First-principles data

GAM gives Mg2ZnBN3 (P63/mmc) an elastic modulus C$_{13}$ of 46.57 GPa, an elastic modulus C$_{33}$ of 235.7 GPa, an elastic modulus C$_{44}$ of 34.36 GPa, a polycrystalline Poisson's ratio ν (Hill average) of 0.295, a longitudinal acoustic velocity (polycrystalline average) of 7.330 km/s and a S-wave velocity of the polycrystalline material of 3.956 km/s.
r²SCAN predicts that Ga$_2$Al$_4$PNAs$_4$ (Cm) has a formation energy of -0.57 eV/atom.
r2SCAN+SOC gives HfZr$_3$CN$_2$ (Imm2) a volume of 14.0 Å³/atom.
revPBE0 predicts that LiCuInAlTe$_2$S$_2$ (P1) has a VRH shear modulus G of 21.05 GPa, a Hill-averaged Young's modulus of 54.24 GPa, an ω$_{max}$(Γ) of the simulation cell of 414.0 cm⁻¹, an energy of mixing ΔE$_{mix}$ (reference states: LiCuInAlTe$_4$ and LiCuInAlS$_4$, both in space group I$\bar{4}$) of 29.86 meV per atom, a polycrystalline Poisson's ratio ν (Hill average) of 0.288 and a longitudinal acoustic velocity (polycrystalline average) of 4.038 km/s.
MEAM (force field) gives L12 PtCu$_3$ a minimum optical phonon frequency ω$_{min}$ at the Γ point (imaginary modes negative) of 108.0 cm⁻¹.
MS1 gives MgCd$_3$Te$_3$Se (Pm) a volume of 33.4 Å³/atom.
r²SCAN gives B$_5$N$_2$P$_2$As (I$\bar{4}$m2) (uniaxial strain ε = -2% along [001]) a minimum optical phonon frequency ω$_{min}$ at the Γ point (imaginary modes negative) of 171.2 cm⁻¹.
HSE06 gives La$_2$Rh$_3$Ge (R$\bar{3}$m) a minimum optical phonon frequency ω$_{min}$ at the Γ point (imaginary modes negative) of 79.62 cm⁻¹.
optB88-vdW gives Ca2PCl (R-3m) a volume of 25.4 Å³/atom.
PBEsol predicts that gallium(III) nitride (GaN) (R3m) (+1.6% isotropic strain within the (0001) plane) has a minimum optical phonon frequency ω$_{min}$ at the Γ point (imaginary modes negative) of 87.81 cm⁻¹, a mean electronic dielectric constant ε$_∞$ of 6.135 and a long-wavelength refractive index n$_∞$ averaged over polarisation directions of 2.477. Experiment gives unstrained GaN (P63mc) a refractive index of 2.5 (298 K). Experiment gives unstrained GaN (hexagonal, P63mc) an electronic permittivity of 5.35 (298 K).
r²SCAN predicts that AgInTe2 (I-42m) (+1% biaxial strain in the (110) plane) has a static dielectric constant of 11.0. Experimentally, unstrained AgInTe2 (I-42d) has a static permittivity of 16.1 (298 K).
HSE06 gives TiTa2C3 (Immm) (on the lattice of HfTa2C3) (remark: without LO-TO splitting) a top zone-centre optical mode of 633 cm⁻¹.
LDA predicts that Na$_4$HClBr$_2$ (P2/m) (remark: doubtful: it includes the strain energy of another functional's geometry) has a formation energy of -1.41 eV/atom.
BEEF-vdW gives 1T-PdSe2 (P-3m1) a calculated E$_g$ of 0.00 eV. In the lab, PdSe2 (distorted pyrite-type orthorhombic, Pbca) shows a band gap of 0.4 eV.
r²SCAN predicts that CsPbBiI$_6$ (P312) has a calculated minimum direct band gap of 3.055 eV.
r²SCAN predicts that Sc$_2$AlIn$_3$Se$_6$ (Cm) (remark: doubtful: the cells may differ in a second way, such as a distortion that only some of them made, so their differences needn't come from the stated change) has a conduction-band effective mass of 0.65 m₀.